Relaxed structures from a DFT study of the C vacancy at the Si core of the Frank partial of vacancy type in SiC (P63mc)

They can include metastable forms and reference structures, such as a clean host or a free molecule. Learned potentials proposed many of the starting structures, and made any amorphous part.

The defect in the dipole's cell (C359Si360, charge -2), relaxed in r2SCAN:
719
Lattice="15.9459 -19.0004 0.0069 16.0182 19.0004 0.1043 0 0 12.3107" pbc="T T T"
C 14.192 -6.491 0.046
Si 24.8 -8.024 0.065
C 19.475 -6.551 0.058
Si 15.979 -5.93 0.058
Si 21.229 -5.866 0.058
C 16.022 -4.061 0.085
C 21.234 -4.013 0.067
C 10.704 -3.712 0.062
Si 17.787 -3.436 0.082
Si 12.544 -3.338 0.09
C 17.857 -1.566 0.103
Si 16.123 -0.935 0.125
Si 21.331 -0.918 0.073
C 16.108 0.929 0.144
C 21.366 0.915 0.131
Si 19.588 1.543 0.126
C 8.987 2.867 0.115
Si 26.558 3.293 0.104
C 14.289 3.412 0.144
C 19.5 3.412 0.124
Si 10.732 3.75 0.144
Si 21.268 3.948 0.117
Si 16.032 4.056 0.129
C 10.689 5.61 0.11
Si 7.122 5.752 0.064
C 21.286 5.822 0.111
C 16.01 5.931 0.111
Si 23.088 6.286 0.108
Si 12.459 6.382 0.111
Si 17.775 6.565 0.106
C 7.131 7.659 0.063
C 12.469 8.261 0.093
C 17.769 8.46 0.091
Si 10.662 8.694 0.084
Si 15.994 9.079 0.09
C 10.664 10.575 0.066
C 12.683 -1.512 0.165
Si 10.975 -0.87 0.221
Si 14.38 1.551 0.177
C 24.724 2.882 0.2
C 11.035 0.919 0.278
Si 9.217 1.024 0.389
Si 25.033 0.952 0.352
Si 6.355 0.227 1.226
C 7.997 -3.325 1.41
Si 4.458 -2.31 1.428
C 4.498 -0.359 1.356
C 16.798 -16.751 1.491
C 18.627 -14.198 1.527
C 13.257 -14.02 1.525
Si 15.046 -13.479 1.527
C 15.052 -11.563 1.549
C 9.732 -11.118 1.537
Si 13.287 -10.829 1.546
C 7.946 -8.401 1.516
Si 11.513 -8.156 1.546
C 6.165 -5.684 1.486
Si 7.969 -5.234 1.47
C 2.632 -2.905 1.458
Si 24.067 -0.917 1.469
Si 0.801 0.325 1.451
Si 27.27 0.629 1.483
C 6.353 2.286 1.482
Si 2.672 2.879 1.481
Si 20.412 -13.515 1.55
C 20.407 -11.585 1.574
Si 18.612 -10.994 1.563
C 18.599 -9.095 1.578
C 13.267 -8.935 1.559
C 23.927 -8.738 1.599
Si 16.83 -8.456 1.575
Si 22.123 -8.291 1.59
C 16.841 -6.568 1.594
C 22.123 -6.421 1.597
C 11.517 -6.271 1.559
Si 18.607 -5.934 1.599
Si 13.336 -5.835 1.587
Si 23.873 -5.669 1.596
C 18.637 -4.064 1.617
C 13.391 -3.985 1.625
C 23.853 -3.839 1.59
Si 15.177 -3.418 1.629
Si 20.389 -3.399 1.609
Si 9.815 -3.015 1.604
C 29.115 -2.924 1.59
Si 25.473 -2.842 1.576
C 20.47 -1.542 1.623
Si 18.718 -0.934 1.64
C 30.918 -0.302 1.578
C 18.681 0.928 1.648
C 27.43 2.579 1.641
Si 29.226 3.05 1.622
Si 8.038 3.311 1.629
C 8.032 5.223 1.615
C 23.942 5.594 1.642
C 18.642 5.926 1.646
Si 25.754 5.974 1.638
Si 9.779 6.105 1.641
Si 15.127 6.539 1.647
Si 20.424 6.488 1.642
C 9.8 7.99 1.625
Si 7.985 8.384 1.603
C 15.123 8.426 1.631
C 20.42 8.378 1.629
Si 23.997 8.702 1.631
Si 13.33 8.951 1.628
Si 18.66 9.068 1.627
C 13.318 10.851 1.611
C 18.644 10.97 1.612
Si 11.509 11.321 1.603
Si 22.204 11.402 1.613
Si 16.861 11.632 1.61
C 11.494 13.237 1.592
C 16.844 13.555 1.594
Si 13.217 14.104 1.593
Si 18.641 14.17 1.587
Si 14.977 16.761 1.578
C 15.266 -1.554 1.665
Si 13.543 -0.915 1.7
C 13.556 0.927 1.728
Si 16.952 1.56 1.669
C 11.675 3.324 1.694
C 22.1 3.332 1.68
C 16.891 3.439 1.667
Si 23.898 3.72 1.678
Si 13.408 3.993 1.68
Si 18.645 4.047 1.658
C 13.371 5.846 1.653
C 9.945 -1.181 1.79
Si 11.821 1.508 1.79
Si 22.163 1.48 1.774
C 8.76 -0.071 2.039
C 7.282 -0.565 2.61
Si 7.18 -2.517 2.904
Si 3.571 0.304 2.93
C 14.064 -16.684 3.046
Si 15.887 -16.097 3.039
C 8.831 -5.959 3.028
Si 5.314 -4.955 3.017
C 5.347 -3.009 2.976
C 1.729 -0.325 2.976
C 3.595 2.237 3.01
Si 5.409 2.908 3.03
C 15.926 -14.169 3.062
Si 17.72 -13.554 3.071
Si 12.388 -13.301 3.068
C 17.723 -11.635 3.096
C 12.389 -11.386 3.084
Si 15.947 -10.967 3.093
Si 21.268 -10.878 3.119
Si 10.638 -10.582 3.076
C 15.937 -9.072 3.109
C 21.255 -8.99 3.123
C 10.601 -8.686 3.08
Si 14.178 -8.369 3.103
Si 19.475 -8.429 3.12
Si 24.798 -8.02 3.137
Si 8.846 -7.862 3.054
C 14.192 -6.49 3.124
C 19.481 -6.542 3.135
C 24.798 -6.149 3.133
Si 15.979 -5.929 3.136
Si 21.238 -5.85 3.136
Si 10.658 -5.578 3.097
Si 26.51 -5.222 3.127
C 21.251 -3.987 3.144
C 10.705 -3.712 3.139
Si 22.987 -3.272 3.124
C 26.469 -3.283 3.116
Si 28.148 -2.301 3.118
C 23.13 -1.373 3.119
C 28.041 -0.244 3.096
Si 29.961 0.365 3.111
C 5.389 4.873 3.081
Si 7.121 5.752 3.142
C 7.131 7.66 3.14
C 10.662 10.577 3.142
Si 14.175 11.562 3.147
Si 19.541 11.578 3.149
C 14.149 13.502 3.133
C 19.53 13.501 3.129
Si 15.93 14.191 3.13
C 15.908 16.118 3.116
Si 17.731 16.75 3.101
C 16.023 -4.06 3.162
Si 17.789 -3.435 3.16
Si 12.544 -3.338 3.168
C 17.859 -1.564 3.182
C 12.683 -1.512 3.242
Si 16.124 -0.933 3.202
Si 21.315 -0.9 3.176
C 16.111 0.932 3.217
C 21.175 0.917 3.233
Si 19.486 1.549 3.207
C 8.987 2.867 3.192
C 24.712 3.103 3.239
Si 26.549 3.313 3.188
C 14.288 3.412 3.221
C 19.48 3.422 3.202
Si 10.732 3.751 3.222
Si 21.249 3.975 3.209
Si 16.031 4.056 3.206
C 26.61 5.241 3.174
C 10.689 5.61 3.187
C 21.278 5.84 3.186
C 16.01 5.932 3.188
Si 23.083 6.299 3.181
Si 12.459 6.382 3.188
Si 17.775 6.566 3.183
C 23.082 8.184 3.169
C 12.468 8.262 3.171
C 17.77 8.461 3.169
Si 10.661 8.695 3.161
Si 21.326 8.939 3.167
Si 15.994 9.079 3.167
C 21.306 10.835 3.153
C 15.975 10.983 3.151
Si 10.975 -0.87 3.298
Si 14.381 1.551 3.252
C 11.035 0.919 3.355
Si 9.218 1.024 3.467
Si 24.135 1.374 3.492
Si 6.355 0.227 4.303
C 4.497 -0.36 4.433
Si 7.969 -5.234 4.548
C 7.997 -3.325 4.488
C 2.632 -2.905 4.535
Si 4.458 -2.31 4.505
Si 0.79 0.324 4.525
C 16.795 -16.752 4.569
C 18.626 -14.199 4.605
C 13.244 -14.037 4.603
Si 15.037 -13.489 4.606
Si 20.411 -13.516 4.627
C 15.048 -11.569 4.627
C 9.736 -11.104 4.615
Si 18.612 -10.994 4.64
Si 13.289 -10.825 4.625
C 13.267 -8.931 4.637
C 7.945 -8.399 4.594
Si 11.513 -8.154 4.625
C 11.516 -6.27 4.637
C 6.165 -5.683 4.563
C 30.897 -0.302 4.649
C 6.353 2.286 4.559
Si 2.671 2.877 4.559
C 20.406 -11.585 4.65
C 18.6 -9.094 4.654
C 23.926 -8.738 4.674
Si 16.83 -8.455 4.653
Si 22.119 -8.296 4.666
C 16.841 -6.567 4.672
C 22.116 -6.43 4.673
Si 18.608 -5.934 4.677
Si 13.336 -5.835 4.665
Si 23.861 -5.687 4.67
C 18.639 -4.065 4.694
C 13.392 -3.985 4.702
C 23.831 -3.87 4.667
Si 15.177 -3.417 4.706
Si 20.391 -3.401 4.691
Si 9.815 -3.015 4.682
Si 25.479 -2.94 4.67
C 29.105 -2.919 4.661
C 15.266 -1.553 4.742
C 20.468 -1.55 4.713
Si 24.2 -1.072 4.68
Si 18.716 -0.933 4.725
C 25.262 0.465 4.701
Si 27.162 0.544 4.661
C 18.651 0.928 4.748
C 27.379 2.522 4.706
Si 29.193 3.023 4.695
Si 8.038 3.311 4.706
C 16.885 3.44 4.748
Si 18.639 4.051 4.742
C 8.033 5.222 4.693
C 23.937 5.652 4.734
C 13.371 5.846 4.73
C 18.641 5.93 4.726
Si 25.761 5.993 4.719
Si 9.779 6.105 4.718
Si 15.127 6.539 4.725
Si 20.422 6.495 4.726
C 9.8 7.989 4.702
Si 7.985 8.384 4.68
C 15.123 8.427 4.709
C 20.42 8.383 4.709
Si 23.996 8.705 4.711
Si 13.329 8.951 4.706
Si 18.66 9.07 4.706
C 13.317 10.852 4.687
C 18.643 10.972 4.69
Si 11.508 11.322 4.677
Si 22.204 11.403 4.691
Si 16.86 11.633 4.687
C 11.489 13.241 4.662
C 16.844 13.555 4.671
Si 13.213 14.106 4.666
Si 18.64 14.17 4.664
Si 14.968 16.761 4.651
Si 13.543 -0.915 4.777
C 13.556 0.928 4.804
Si 22.136 1.509 4.76
Si 16.934 1.562 4.761
C 11.675 3.324 4.771
C 22.084 3.374 4.752
Si 23.879 3.805 4.775
Si 13.408 3.993 4.757
C 9.946 -1.181 4.867
Si 11.821 1.509 4.867
C 8.761 -0.071 5.117
C 7.282 -0.565 5.687
Si 7.18 -2.517 5.982
C 1.726 -0.326 6.049
Si 3.569 0.303 6.005
C 14.054 -16.692 6.12
Si 15.879 -16.101 6.115
C 15.923 -14.173 6.14
Si 17.718 -13.556 6.148
Si 12.39 -13.3 6.147
Si 8.846 -7.863 6.133
C 8.831 -5.96 6.106
Si 5.314 -4.956 6.095
C 5.347 -3.009 6.054
C 3.594 2.236 6.087
Si 5.408 2.908 6.108
C 17.722 -11.636 6.173
C 12.392 -11.383 6.161
Si 15.945 -10.97 6.17
Si 21.268 -10.88 6.197
Si 10.64 -10.579 6.156
C 15.937 -9.074 6.186
C 21.254 -8.994 6.201
C 10.601 -8.684 6.16
Si 14.178 -8.368 6.182
Si 19.474 -8.431 6.198
Si 24.798 -8.025 6.214
C 14.192 -6.49 6.202
C 19.478 -6.546 6.213
C 24.797 -6.157 6.208
Si 15.979 -5.93 6.213
Si 21.234 -5.86 6.216
Si 10.658 -5.579 6.176
Si 26.515 -5.239 6.213
C 16.023 -4.06 6.24
C 21.246 -4.001 6.226
C 10.705 -3.712 6.217
Si 17.788 -3.436 6.238
Si 12.544 -3.338 6.246
Si 22.984 -3.302 6.218
C 26.483 -3.315 6.208
Si 28.154 -2.312 6.204
C 23.138 -1.418 6.218
Si 21.338 -0.903 6.248
C 28.07 -0.266 6.193
Si 29.96 0.354 6.196
C 5.389 4.873 6.159
Si 7.121 5.751 6.219
C 7.131 7.659 6.217
C 12.469 8.26 6.248
C 17.77 8.462 6.247
Si 10.662 8.694 6.239
Si 21.325 8.943 6.248
Si 15.994 9.079 6.245
C 10.664 10.576 6.219
C 21.305 10.838 6.232
C 15.975 10.983 6.228
Si 14.174 11.562 6.223
Si 19.541 11.579 6.227
C 14.147 13.501 6.207
C 19.53 13.501 6.207
Si 15.928 14.191 6.206
C 15.906 16.118 6.19
Si 17.729 16.749 6.176
C 17.855 -1.567 6.261
C 12.683 -1.512 6.32
Si 16.122 -0.934 6.282
C 16.098 0.93 6.303
C 21.226 0.912 6.28
Si 24.433 1.261 6.33
Si 19.515 1.542 6.284
Si 14.375 1.551 6.334
C 8.988 2.867 6.27
C 24.724 3.103 6.289
Si 26.547 3.316 6.256
C 14.285 3.413 6.3
C 19.482 3.419 6.281
Si 10.732 3.75 6.3
Si 21.25 3.974 6.291
Si 16.028 4.057 6.286
C 26.617 5.25 6.25
C 10.69 5.61 6.265
C 21.276 5.844 6.27
C 16.009 5.932 6.267
Si 23.078 6.316 6.273
Si 12.46 6.381 6.266
Si 17.775 6.567 6.264
C 23.079 8.196 6.254
Si 10.975 -0.87 6.376
C 11.038 0.919 6.433
Si 9.219 1.024 6.545
Si 6.355 0.227 7.38
C 4.497 -0.36 7.509
C 16.794 -16.753 7.645
C 6.165 -5.683 7.642
Si 7.969 -5.234 7.627
C 7.997 -3.325 7.566
C 2.632 -2.905 7.611
Si 4.458 -2.31 7.582
Si 0.795 0.322 7.601
C 6.353 2.286 7.636
Si 2.669 2.877 7.636
C 18.625 -14.2 7.682
C 13.245 -14.038 7.681
Si 15.037 -13.49 7.684
Si 20.411 -13.517 7.705
C 15.048 -11.57 7.705
C 20.406 -11.587 7.728
C 9.736 -11.109 7.692
Si 18.611 -10.995 7.718
Si 13.289 -10.827 7.703
C 18.599 -9.096 7.732
C 13.267 -8.932 7.716
Si 16.83 -8.457 7.73
C 7.945 -8.4 7.675
Si 22.12 -8.301 7.745
Si 11.513 -8.155 7.704
C 16.84 -6.569 7.749
C 11.516 -6.271 7.716
Si 13.336 -5.835 7.743
C 29.113 -2.931 7.741
C 30.912 -0.306 7.725
C 11.494 13.229 7.746
C 16.843 13.555 7.747
Si 13.216 14.1 7.745
Si 18.64 14.17 7.741
Si 14.974 16.758 7.729
C 23.927 -8.743 7.752
C 22.116 -6.437 7.753
Si 18.607 -5.935 7.755
Si 23.864 -5.701 7.751
C 18.637 -4.066 7.772
C 13.391 -3.985 7.78
C 23.838 -3.889 7.752
Si 15.176 -3.418 7.784
Si 20.39 -3.402 7.767
Si 9.815 -3.015 7.76
Si 25.477 -2.943 7.751
C 15.264 -1.554 7.821
C 20.47 -1.552 7.781
Si 24.209 -1.057 7.764
Si 18.719 -0.934 7.798
C 25.311 0.456 7.827
Si 27.189 0.525 7.756
C 18.655 0.925 7.817
Si 22.227 1.457 7.802
Si 16.939 1.56 7.835
C 27.386 2.518 7.781
Si 29.194 3.021 7.771
Si 8.038 3.311 7.784
C 11.675 3.324 7.85
C 22.103 3.339 7.813
C 16.886 3.439 7.826
Si 23.89 3.765 7.831
Si 13.408 3.993 7.837
Si 18.641 4.048 7.819
C 8.033 5.222 7.77
C 23.942 5.629 7.809
C 13.371 5.845 7.809
C 18.641 5.928 7.805
Si 25.761 5.984 7.794
Si 9.78 6.104 7.796
Si 15.128 6.538 7.804
Si 20.423 6.493 7.806
C 9.801 7.988 7.78
Si 7.985 8.382 7.758
C 15.124 8.426 7.787
C 20.42 8.382 7.789
Si 23.997 8.702 7.793
Si 13.331 8.949 7.784
Si 18.66 9.07 7.785
C 13.319 10.849 7.765
C 18.643 10.971 7.768
Si 11.51 11.315 7.758
Si 22.204 11.402 7.77
Si 16.86 11.632 7.765
C 9.945 -1.181 7.945
Si 13.542 -0.915 7.856
C 13.557 0.928 7.888
Si 11.822 1.508 7.947
C 8.76 -0.071 8.195
C 7.282 -0.565 8.765
C 5.347 -3.009 9.131
Si 7.18 -2.517 9.059
C 1.734 -0.326 9.125
Si 3.572 0.303 9.082
C 14.06 -16.694 9.196
Si 15.882 -16.1 9.192
C 15.923 -14.172 9.218
Si 17.719 -13.556 9.226
Si 12.385 -13.308 9.223
C 12.389 -11.389 9.238
Si 15.945 -10.971 9.248
Si 10.637 -10.585 9.234
C 10.601 -8.688 9.238
Si 8.847 -7.863 9.211
C 8.831 -5.959 9.184
Si 5.313 -4.956 9.172
C 3.595 2.237 9.164
Si 5.408 2.908 9.185
C 5.389 4.873 9.236
C 17.722 -11.637 9.251
Si 21.268 -10.882 9.275
C 15.937 -9.075 9.264
C 21.253 -8.997 9.279
Si 14.177 -8.37 9.26
Si 19.474 -8.433 9.276
Si 24.801 -8.032 9.292
C 14.192 -6.491 9.28
C 19.477 -6.548 9.291
C 24.803 -6.169 9.287
Si 15.978 -5.93 9.291
Si 21.234 -5.862 9.293
Si 10.658 -5.579 9.254
Si 26.517 -5.241 9.292
C 16.022 -4.061 9.317
C 21.243 -4.002 9.303
C 10.705 -3.712 9.295
Si 17.787 -3.436 9.315
Si 12.544 -3.338 9.323
Si 22.985 -3.311 9.292
C 26.488 -3.317 9.287
Si 28.166 -2.32 9.281
C 17.854 -1.566 9.336
C 23.136 -1.428 9.286
Si 21.337 -0.903 9.314
C 28.12 -0.278 9.265
Si 29.984 0.35 9.272
C 21.208 0.911 9.314
Si 19.52 1.541 9.346
C 8.987 2.867 9.348
Si 26.549 3.295 9.33
C 26.612 5.233 9.327
C 10.689 5.61 9.343
Si 7.122 5.751 9.297
C 21.282 5.828 9.344
C 16.01 5.931 9.346
Si 12.46 6.381 9.344
Si 17.776 6.564 9.342
C 7.132 7.658 9.295
C 23.083 8.174 9.335
C 12.47 8.259 9.326
C 17.769 8.46 9.326
Si 10.663 8.692 9.317
Si 21.328 8.935 9.327
Si 15.995 9.079 9.323
C 10.667 10.572 9.299
C 21.307 10.833 9.31
C 15.976 10.982 9.307
Si 14.175 11.56 9.302
Si 19.542 11.577 9.305
C 14.149 13.498 9.287
C 19.53 13.5 9.284
Si 15.93 14.189 9.284
C 15.911 16.116 9.268
Si 17.732 16.749 9.253
C 12.682 -1.512 9.398
Si 16.123 -0.934 9.359
C 16.114 0.931 9.387
Si 24.41 1.231 9.395
Si 14.383 1.551 9.416
C 24.724 3.067 9.371
C 14.289 3.412 9.379
C 19.489 3.415 9.354
Si 10.732 3.75 9.378
Si 21.264 3.954 9.35
Si 16.032 4.055 9.365
Si 23.088 6.281 9.355
Si 10.974 -0.87 9.454
C 11.035 0.919 9.511
Si 9.217 1.024 9.622
Si 6.355 0.227 10.458
C 7.997 -3.325 10.643
C 4.497 -0.36 10.588
C 16.8 -16.752 10.722
C 6.165 -5.684 10.719
Si 7.969 -5.234 10.704
C 2.632 -2.905 10.69
Si 4.458 -2.31 10.66
Si 0.807 0.323 10.678
C 6.353 2.286 10.714
Si 2.673 2.878 10.713
C 18.628 -14.199 10.76
C 13.243 -14.042 10.758
Si 15.037 -13.49 10.762
Si 20.412 -13.516 10.783
C 15.047 -11.57 10.784
C 20.407 -11.586 10.807
C 9.731 -11.122 10.768
Si 18.612 -10.995 10.795
Si 13.286 -10.831 10.78
C 18.599 -9.097 10.81
C 13.266 -8.936 10.794
C 23.927 -8.741 10.833
Si 16.83 -8.456 10.807
C 7.946 -8.402 10.75
Si 22.119 -8.303 10.822
Si 11.513 -8.157 10.781
C 16.84 -6.568 10.827
C 22.114 -6.442 10.83
C 11.516 -6.272 10.793
Si 18.607 -5.936 10.832
Si 13.336 -5.836 10.821
Si 23.865 -5.713 10.825
C 18.635 -4.066 10.849
C 23.837 -3.91 10.823
Si 20.387 -3.401 10.843
Si 9.814 -3.015 10.837
Si 25.472 -2.955 10.825
C 29.122 -2.93 10.82
Si 24.186 -1.089 10.829
C 30.935 -0.304 10.802
Si 27.244 0.492 10.803
Si 22.208 1.45 10.789
Si 29.201 3.017 10.848
C 8.033 5.222 10.848
Si 7.986 8.383 10.837
C 13.318 10.851 10.844
C 18.645 10.969 10.846
Si 11.509 11.318 10.838
Si 22.205 11.401 10.847
Si 16.861 11.632 10.843
C 11.493 13.236 10.829
C 16.844 13.554 10.826
Si 13.219 14.1 10.825
Si 18.641 14.169 10.819
Si 14.983 16.759 10.807
C 13.391 -3.986 10.858
Si 15.176 -3.419 10.861
C 15.265 -1.555 10.898
C 20.459 -1.545 10.851
Si 13.542 -0.915 10.933
Si 18.716 -0.935 10.873
C 25.36 0.376 10.87
C 18.696 0.927 10.909
Si 16.961 1.559 10.922
C 27.392 2.5 10.861
Si 8.038 3.311 10.862
C 11.675 3.324 10.927
C 22.098 3.323 10.889
C 16.895 3.438 10.904
Si 23.9 3.671 10.928
Si 13.408 3.993 10.914
Si 18.651 4.043 10.893
C 23.948 5.569 10.905
C 13.371 5.845 10.887
C 18.644 5.924 10.883
Si 25.753 5.967 10.868
Si 9.78 6.104 10.874
Si 15.127 6.538 10.881
Si 20.427 6.482 10.88
C 9.801 7.988 10.858
C 15.123 8.426 10.865
C 20.421 8.374 10.866
Si 23.997 8.699 10.868
Si 13.33 8.95 10.862
Si 18.661 9.067 10.862
C 9.945 -1.181 11.023
C 13.555 0.927 10.963
Si 11.821 1.508 11.023
C 8.759 -0.071 11.273
C 7.282 -0.565 11.843
Si 7.18 -2.517 12.137
Si 5.314 -4.956 12.25
C 5.347 -3.009 12.209
C 1.733 -0.325 12.208
Si 3.572 0.304 12.163
C 3.596 2.237 12.243
C 14.069 -16.686 12.277
Si 15.889 -16.095 12.269
C 15.928 -14.168 12.295
Si 17.722 -13.554 12.303
Si 12.383 -13.314 12.3
C 17.724 -11.635 12.329
C 12.383 -11.395 12.316
Si 15.947 -10.967 12.325
Si 10.634 -10.588 12.309
C 15.938 -9.073 12.341
C 10.6 -8.69 12.314
Si 14.178 -8.369 12.337
Si 8.847 -7.863 12.287
C 8.831 -5.96 12.261
Si 10.658 -5.579 12.331
C 23.07 -1.487 12.31
C 28.171 -0.268 12.323
Si 30.007 0.355 12.345
Si 5.409 2.909 12.263
C 5.39 4.873 12.314
C 15.911 16.118 12.349
Si 17.733 16.75 12.333
Si 21.269 -10.879 12.354
C 21.254 -8.992 12.359
Si 19.473 -8.433 12.354
C 24.8 -6.154 12.372
Si 26.515 -5.224 12.374
Si 22.97 -3.332 12.353
C 26.487 -3.289 12.369
Si 28.179 -2.31 12.356
C 26.598 5.219 12.402
C 23.082 8.176 12.406
Si 21.328 8.935 12.401
C 21.307 10.833 12.387
C 15.976 10.983 12.384
Si 14.176 11.561 12.38
Si 19.542 11.577 12.382
C 14.15 13.5 12.367
C 19.53 13.5 12.362
Si 15.931 14.19 12.363
